crystal	symmetry	system	method	remark	result	measured
SnGeTe2	P4/mmm	(110) surface, 6.1 Å film	PBEsol	-	specific surface energy 0.18 J/m^2	-
GeSb2Se4	R3m	sheet, 1 layer	HSE06	-	theoretical bandgap energy 0.31 eV	-
Li2Si	R-3m, rhombohedral	substitutional Ag impurity at the Li site (AgLi) (13-fold site), 6.25% Ag	r²SCAN	-	density of states N(E) averaged over approximately EF ± 0.4 eV 0.184 states/eV per atom	-
HfZrS3Se	P3m1	neutral S vacancy (site 3 of 6), 36-atom cell, from the pure elements	LDA	doubtful: it includes the strain energy of another functional's geometry	defect formation enthalpy ΔHf 3.90 eV	-
ordered Ba0.5Sr0.5O	-	(11-20)-oriented film, about 8 Å thick ({110} on the underlying cubic axes), with Pb for the outermost Ba	r²SCAN	-	electron affinity 1.05 eV	-
ordered Sn0.25Ge0.75(11-20) slab	P3m1, trigonal	8.4 Å film, hydrogen-capped	PBE	-	electron affinity 3.68 eV	-
Zr5C2N3	C2/m, monoclinic	-	PBEsol	-	volume 12.2 Å^3/atom	-
AlSc2Mg(110) slab	Fm-3m, cubic	4.9 Å film	PBEsol	-	WF 3.96 eV	-
WTaN2	Pmm2, orthorhombic	neutral Ta monovacancy (VTa) (site 2 of 2), 24-atom cell	PBE	-	density of states N(E) averaged over approximately EF ± 0.4 eV 0.298 states/eV per atom	-
Si2CGe	Pmm2, orthorhombic	substitutional Li impurity at the Si site (LiSi) (next to 2 Ge and 2 Si), 1 in 16	r²SCAN	-	density of states N(E) averaged over approximately EF ± 0.4 eV 0.256 states/eV per atom	-
PdCo2Mn(110) slab	P4mm, tetragonal	5.8 Å film	PBE	-	average distance from each atom to its closest neighbor 2.460 Å; film thickness measured between the outermost atomic centers 4.181 Å; closest atom–atom distance 2.297 Å	-
ordered Ga0.6Al0.4P0.2Sb0.4As0.4	Cm, monoclinic	-	PBEsol	-	volume 24.8 Å^3/atom	-
Al10CuTa	P-1, triclinic	-	PBEsol	-	a-axis lattice constant 4.981 Å; b lattice parameter 4.981 Å; length of lattice vector c 9.240 Å	-
ordered PbSe0.5Te0.5	P4/mmm, tetragonal	-	LDA	-	volume 29.9 Å^3/atom	-
ScInN2	R-3m	neutral Li interstitial, under +1.6% of biaxial strain in the (0001) plane ({111} on the underlying cubic axes), 28-atom cell, from the pure elements	PBEsol	-	defect formation enthalpy ΔHf 2.80 eV	-
Al2Ga2SbAs3	Cmm2	-	GFN1-xTB (tight binding)	-	longitudinal wave velocity of the polycrystalline aggregate 4.393 km/s; transverse elastic wave velocity in the polycrystal 2.198 km/s; Debye characteristic temperature from elastic data 254.8 K	-
AlGa2As3	I-4m2, tetragonal	substitutional Zn impurity at the Ga site (ZnGa), 1 in 10	PBE	-	substitutional energy 0.82 eV	-
Al2GaP3(100) slab	I-4m2, tetragonal	7.8 Å film	PBE+D3	doubtful: it includes the strain energy of another functional's geometry	specific surface energy 1.07 J/m^2	-
NiIrRuSi6	Imm2, orthorhombic	-	PBE	-	density of states N(E) averaged over approximately EF ± 0.2 eV 0.352 states/eV per atom	-
WNb4CN4	P3m1, trigonal	-	r²SCAN	-	a-axis lattice constant 2.951 Å; length of lattice vector c 14.36 Å	-
Ge3As4	P-43m, cubic	-	PET-OMAD-S (machine-learned potential)	-	Voigt–Reuss–Hill shear modulus 23.18 GPa; E_Hill 59.83 GPa; single-crystal elastic constant C11 67.94 GPa; single-crystal elastic constant C12 37.46 GPa; single-crystal elastic constant C44 30.71 GPa; ν (Hill average) 0.291	-
Re3MoS4Te4	R3m, rhombohedral	substitutional Cl impurity at the S site (ClS) (next to 3 Re), 1 in 8	PET-OMat-S (machine-learned potential)	-	substitutional energy 1.32 eV	-
MoB2	P63/mmc	(10-10) surface, 7.6 Å film	PBEsol	-	average distance from each atom to its closest neighbor 1.886 Å; film thickness measured between the outermost atomic centers 5.475 Å; closest atom–atom distance 1.665 Å	-
ordered Mo0.25W0.75S3	P4, tetragonal	-	rev-vdW-DF2	-	volume 24.1 Å^3/atom	-
Al2Ga2N3As	Pm, monoclinic	-	PBEsol	-	a-axis lattice constant 5.450 Å; b lattice parameter 3.333 Å; length of lattice vector c 5.832 Å	-
In2AlSb3	P3m1	(11-20) surface, 9.1 Å film	PBEsol	-	ionization energy 4.70 eV	-
AuPS4(100) slab	I-4, tetragonal	16.4 Å film	r²SCAN	doubtful: it includes the strain energy of another functional's geometry	specific surface energy -0.23 J/m^2	-
PdSn4	-	(110) film, about 8 Å thick	r²SCAN	doubtful	density of states N(E) averaged over approximately EF ± 0.2 eV 0.414 states/eV per atom	-
ordered AlP0.5As0.5	P3m1, trigonal	-	LDA	-	a-axis lattice constant 3.910 Å; length of lattice vector c 6.428 Å; ρ 3.119 g cm⁻³; average distance from each atom to its closest neighbor 2.382 Å; closest atom–atom distance 2.366 Å	-
Al6Ga	C2/m, monoclinic	neutral Ga monovacancy (VGa), 35-atom cell	PBEsol	-	mean outward NN displacement Δr around the defect -0.065 Å; maximum host-atom displacement 0.167 Å	-
MgZnO2	R-3m	(11-20) surface, 4.5 Å film	r²SCAN	-	theoretical bandgap energy 0.46 eV	Mg0.5Zn0.5O (alloy): band gap 4.5 eV (film)
Ge2BiSbTe5	Cm, monoclinic	-	PBEsol	doubtful: the gap is so narrow that the bands may be crossed or inverted	theoretical direct band gap 0.183 eV	-